Simulation summary

With DFT-r2SCAN, we obtain for Cd4ZnS3Se2 (Cm, monoclinic) a cell parameter a of 7.169 Å, a b-axis lattice constant of 20.97 Å, a lattice parameter c of 4.136 Å, a volumetric mass density of 5.030 g/cm3, an average nearest-neighbor distance ⟨dNN⟩ of 2.489 Å and a mean nearest-neighbour (NN) distance of cadmium for a coordination number of 4 of 2.595 Å.
Calculations on a two-dimensional (2D) nanosheet of tungsten molybdenum selenide (WMoSe4) with DFT-PBEsol yield a cell parameter a of 3.270 Å, a b-axis lattice constant of 5.664 Å, an average nearest-neighbor distance ⟨dNN⟩ of 2.518 Å, a thickness between the outermost atoms of 3.335 Å and a mean nearest-neighbour (NN) distance of molybdenum for a coordination number of 6 of 2.518 Å.
Calculations on a Sb dopant on a S site (site 4 of 4) in 8H-zinc(II) sulfide (x_Sb = 12.5%) with DFT-PBE yield a cell parameter a of 3.861 Å, a lattice parameter c of 26.06 Å, a mean dopant–neighbour distance over the 4 closest atoms of 2.647 Å and a volume change per atom of 4.163 %.
With DFT-PBEsol, we obtain for a Hg dopant on an Al site (4-fold site) in magnesium aluminum oxide (R3m, rhombohedral) (1 of 8 replaced) a cell parameter a of 5.765 Å, a lattice parameter c of 14.53 Å, a mean dopant–neighbour distance over the 4 closest atoms of 2.155 Å and a volume change per atom of 5.313 %.
With PBE+D3(BJ), we obtain for Pb substituting for Bi in BiSbS2I2 (Pmc21) (1 in 4) a cell parameter a of 4.063 Å, a b-axis lattice constant of 10.14 Å, a lattice parameter c of 8.541 Å, a mean dopant–neighbour distance over the 3 closest atoms of 2.871 Å and a volume change per atom of -0.045 %.
With DFT-PBE, we obtain for GeSi5N8 (I-4) a cell parameter a of 6.539 Å and a lattice parameter c of 6.587 Å.
With DFT-r2SCAN, we obtain for hafnium zirconium oxide (HfZr3O8) (P-42m, tetragonal) a cell parameter a of 5.081 Å and a lattice parameter c of 5.212 Å.
Calculations on Ge3Si (P-1, triclinic) with DFT-r2SCAN yield a cell parameter a of 3.966 Å, a b-axis lattice constant of 6.860 Å and a lattice parameter c of 6.867 Å.
With DFT-PBEsol, we obtain for a C dopant on a N site (next to 1 Ge and 2 Si) in Ge3Si3N8 (R3, rhombohedral) (x_C = 12.5%) a cell parameter a of 9.447 Å, a lattice parameter c of 5.841 Å, a mean dopant–neighbour distance over the 3 closest atoms of 1.857 Å and a volume change per atom of 2.142 %.
Calculations on titanium platinum nickel silicide (Ti2PtNiSi2) (Pmc21, orthorhombic) with DFT-PBE yield a cell parameter a of 3.728 Å, a b-axis lattice constant of 7.231 Å, a lattice parameter c of 6.277 Å, a volumetric mass density of 7.962 g/cm3, an average nearest-neighbor distance ⟨dNN⟩ of 2.434 Å and a mean nearest-neighbour (NN) distance of platinum for a coordination number of 12 of 2.718 Å.
Calculations on titanium tantalum silicide (TiTaSi2) (R-3m, rhombohedral) with DFT-PBE yield a cell parameter a of 3.608 Å and a lattice parameter c of 17.84 Å.
With DFT-PBEsol, we obtain for Si2CGe (P-4m2, tetragonal) a cell parameter a of 3.426 Å and a lattice parameter c of 5.083 Å.